- InAu2Bi (Pm), at 4 GPa: LDA electronic density of states near the Fermi level (within about 0.2 eV) 0.381 states/eV per atom, Fermi-surface average of vF 9.633 10⁵ m/s
- Ca3CoO6 (C2/m, #12): HSE06 electronic density of states near the Fermi level (within about 0.2 eV) 0.052 states/eV per atom, spin polarization ratio near the Fermi energy -100 %, maximum local spin moment 1.751 μ_B
- IrAl5 (Pmmm), +2.4% biaxial strain in the (010) plane: HSE06 electronic density of states near the Fermi level (within about 0.2 eV) 0.314 states/eV per atom, energy relative to the unstrained structure 10.83 meV per atom, mean in-plane stress σ∥ (positive = tensile) 4.902 GPa
- TaMnRh2 (P4/mmm, #123): BEEF-vdW electronic density of states near the Fermi level (within about 0.2 eV) 0.831 states/eV per atom, Fermi-surface average of vF 3.440 10⁵ m/s, spin polarization ratio near the Fermi energy -32.12 %, maximum local spin moment 3.337 μ_B